Calculated properties

Calculations on cobalt substituting for vanadium in monoclinic V₂O₃(SeO₄)₂ in #15 with r2SCAN with HSE06 band edges yield a (+3/+4) level relative to the valence band maximum of 0.33 eV, a (+3/+4) level's depth below the conduction band minimum of 3.41 eV, a (0/+1) level relative to the valence band maximum of 1.86 eV, a (0/+1) level's depth below the conduction band minimum of 1.88 eV, a (-1/0) level relative to the valence band maximum of 2.19 eV and a (-1/0) level's depth below the conduction band minimum of 1.55 eV.

With r2SCAN with HSE06 band edges, we obtain for europium substituting for yttrium in monoclinic Sr₆Y₂Ga₄O₁₅ in #5 a (0/+1) level relative to the valence band maximum of 1.10 eV, a (0/+1) level's depth below the conduction band minimum of 4.13 eV, a (-1/0) level relative to the valence band maximum of 4.10 eV and a (-1/0) level's depth below the conduction band minimum of 1.13 eV.

Calculations on interstitial silicon in HT-clinoenstatite MgSiO₃ with HSE06 (remark: further charges may be stable) yield a (+2/+4) level relative to the valence band maximum of 2.39 eV, a (+2/+4) level's depth below the conduction band minimum of 4.19 eV, a (0/+2) level relative to the valence band maximum of 4.31 eV and a (0/+2) level's depth below the conduction band minimum of 2.27 eV.

With r2SCAN with HSE06 band edges, we obtain for interstitial chlorine in tetragonal CuAlCl₄ in #112 (remark: further charges may be stable) a (-1/0) level relative to the valence band maximum of 2.09 eV and a (-1/0) level's depth below the conduction band minimum of 2.40 eV.